r2SCAN run on full-Heusler FeCo2Ge, (331)-oriented surface finished: work function φ = 4.27 eV
r2SCAN run on monoclinic Fe-Ni-Zn compound Fe3Ni6Zn (P21/m, monoclinic), (001)-oriented surface finished: work function φ = 4.25 eV
r2SCAN run on monoclinic hafnium copper silicide (Hf2CuSi2) (C2/m, monoclinic), (112)-oriented surface finished: work function φ = 4.44 eV
r2SCAN run on orthorhombic barium copper sulfide (Ba2CuS3) (Immm, orthorhombic), (001)-oriented surface finished: work function φ = 3.05 eV
r2SCAN run on tetragonal Mn-Ga-Al compound Mn5Ga2Al (I4/mmm, tetragonal), (116)-oriented surface finished: work function φ = 4.31 eV
PBEsol run on cubic Sc-Os-Rh compound Sc2OsRh (Fm-3m, cubic), (110)-oriented surface finished: work function φ = 4.20 eV
RPBE run on orthorhombic La-Pd-In compound LaPdIn4 (Cmcm, orthorhombic), (010)-oriented surface finished: work function φ = 3.85 eV
r2SCAN run on orthorhombic Er-Ir-Ga compound ErIrGa (Pnma, orthorhombic), (112)-oriented surface finished: work function φ = 3.78 eV
r2SCAN run on cubic cobalt platinum silicide (CoPt3Si8) (Pm-3m, cubic), (111)-oriented surface, spin-restricted finished: work function φ = 4.69 eV
r2SCAN run on trigonal Fe-Sn compound Fe5Sn (P-3m1, trigonal), (01-12)-oriented surface finished: work function φ = 4.57 eV
r²SCAN+rVV10 run on orthorhombic scandium ruthenium carbide (Sc3RuC4) (Immm, orthorhombic), (100)-oriented surface finished: work function φ = 3.66 eV
r²SCAN+rVV10 run on cubic Lu-Ir-Ag compound Lu2IrAg (Fm-3m, cubic), (111)-oriented surface finished: work function φ = 3.36 eV
r2SCAN run on Er3Sb2Se (Immm), (010) surface finished: work function φ = 3.18 eV
r2SCAN run on cubic iridium oxide (Pa-3, cubic), (111)-oriented surface finished: work function φ = 5.98 eV
r2SCAN run on L12 Mn3Sb (Pm-3m, cubic), (221)-oriented surface finished: work function φ = 3.92 eV
r2SCAN run on monoclinic ordered Li2Mg0.5Hg0.5 (P21/m, monoclinic), (011)-oriented surface finished: work function φ = 2.89 eV
r2SCAN run on rhombohedral Ta-Mn-Al compound Ta6MnAl6 (R-3m, rhombohedral), (02-21)-oriented surface finished: work function φ = 4.19 eV
r2SCAN run on monoclinic Ca-Ag-Zn compound CaAgZn (C2/m, monoclinic), (11-2)-oriented surface finished: work function φ = 3.27 eV
r2SCAN run on ScTaRu2 (Fm-3m), (110) surface finished: work function φ = 4.27 eV
r2SCAN run on rhombohedral Th-Sc-Fe compound ThSc2Fe9 (R-3m, rhombohedral), (01-18)-oriented surface finished: work function φ = 3.73 eV
r²SCAN+rVV10 run on tetragonal rubidium thallium sulfide (RbTlS4) (P4/nbm, tetragonal), (111)-oriented surface finished: work function φ = 3.84 eV
r2SCAN run on tetragonal V-Mo-Mn compound V4MoMn (P4/mmm, tetragonal), (103)-oriented surface finished: work function φ = 4.62 eV
r2SCAN run on WRu2Be (Fm-3m), (311) surface finished: work function φ = 4.07 eV
r2SCAN run on ZrPdSb (Pnma), (101) surface finished: work function φ = 3.78 eV